## C<sub>4</sub>Br<sub>6</sub> (C2/m)
LDA results
hole mass (harmonic mean over directions): 1.837 m_e

## Sr2LaNbO6 (C2/m)
vdW-DF2 results
hole mass (harmonic mean over directions): 3.276 m_e

## Na<sub>3</sub>LuCl<sub>6</sub> (R-3)
PBEsol results
hole mass (harmonic mean over directions): 1.109 m_e
shear modulus (Hill average): 9.94 GPa
Young's modulus (Hill average): 26.02 GPa
elastic constant C11: 32.51 GPa
elastic constant C12: 15.34 GPa

## Na2Li2TiS2O2 (C2/m)
r2SCAN results
hole mass (harmonic mean over directions): 0.569 m_e

## CdGa2SiAs4 (I-42m)
r²SCAN-L results
hole mass (harmonic mean over directions): 0.105 m_e

## AgC<sub>4</sub>N<sub>3</sub> (Ima2), ε<sub>biax</sub> = +1.6% in the (010) plane, all other strains zero
rev-vdW-DF2 results
hole mass (harmonic mean over directions): 5.289 m_e
energy relative to the unstrained cell: 2.306 meV/atom
mean in-plane stress, positive in tension: 1.730 GPa

## Sn<sub>6</sub>H<sub>16</sub>O<sub>4</sub>P<sub>2</sub> (P-1), -0.75% biaxial strain parallel to (100)
r²SCAN+D3(BJ) results
hole mass (harmonic mean over directions): 1.319 m_e
energy relative to the unstrained cell: 0.169 meV/atom
mean in-plane stress, positive in tension: -0.206 GPa

## chalcopyrite CdSnP<sub>2</sub>, +1% biaxial strain parallel to (100)
r2SCAN results
hole mass (harmonic mean over directions): 0.149 m_e
energy relative to the unstrained cell: 1.248 meV/atom
mean in-plane stress, positive in tension: 0.845 GPa

## Bi<sub>6</sub>O<sub>8</sub>Se (R-3)
LAK results
remark: doubtful
hole mass (harmonic mean over directions): 1.788 m_e

## C8H7BrO2 (P-1), +2% biaxial strain in the (001) plane, other dimensions held
r²SCAN+D3(BJ) results
remark: doubtful
hole mass (harmonic mean over directions): 4.092 m_e

## Mg<sub>3</sub>CdZn<sub>2</sub>Te<sub>6</sub> (Cm)
r2SCAN results
hole mass (harmonic mean over directions): 0.419 m_e

## ZnSn<sub>2</sub>O<sub>5</sub> (C2/c)
r2SCAN results
remark: doubtful
hole mass (harmonic mean over directions): 1.916 m_e

## CaPbF<sub>6</sub> (R-3)
r2SCAN results
remark: doubtful
hole mass (harmonic mean over directions): 7.545 m_e

## WMoS<sub>3</sub>Se, 2D form, uniaxial strain ε<sub>yy</sub> = -2%, y in-plane and ⊥ shortest lattice vector
WC results
hole mass (harmonic mean over directions): 0.496 m_e

## C3H5AuClN (P21/m), at 2 GPa
r²SCAN+D3(BJ) results
remark: doubtful: two programs disagree under rVV10
hole mass (harmonic mean over directions): 2.331 m_e

## NaLiHgTe<sub>2</sub> (I-4m2)
LDA results
remark: doubtful: the gap is so narrow that the bands may be inverted
hole mass (harmonic mean over directions): 0.482 m_e

## Cu3TaS3Te (R3m), -2% uniaxial strain along [1-100]
r2SCAN results
hole mass (harmonic mean over directions): 0.619 m_e
energy relative to the unstrained cell: 1.747 meV/atom
uniaxial stress, positive in tension: -1.158 GPa

## La3NbO7 (Pnma), -1.2% biaxial strain in the (100) plane
r2SCAN results
hole mass (harmonic mean over directions): 2.298 m_e
energy relative to the unstrained cell: 2.631 meV/atom
mean in-plane stress, positive in tension: -2.360 GPa

## CaP<sub>4</sub> (P2<sub>1</sub>/c)
GLLB-SC results
hole mass (harmonic mean over directions): 0.690 m_e

## CdB<sub>2</sub>O<sub>4</sub> (I4/m)
PBEsol+D3(BJ) results
hole mass (harmonic mean over directions): 1.614 m_e

## SnGe<sub>7</sub>SeTe<sub>7</sub> (Cm)
r2SCAN results
hole mass (harmonic mean over directions): 0.142 m_e

## Ba<sub>2</sub>Bi<sub>2</sub>O<sub>5</sub> (Ima2)
PBEsol results
hole mass (harmonic mean over directions): 0.212 m_e
median energy of the optical transitions: 5.053 eV

## Cs<sub>2</sub>TeAt<sub>6</sub> (I4/m), same cell size and shape as Rb<sub>2</sub>TeAt<sub>6</sub>
PBEsol results
hole mass (harmonic mean over directions): 3.946 m_e

## SeO<sub>2</sub> (Pmc2<sub>1</sub>)
r²SCAN+D3(BJ) results
hole mass (harmonic mean over directions): 2.350 m_e
median energy of the optical transitions: 7.241 eV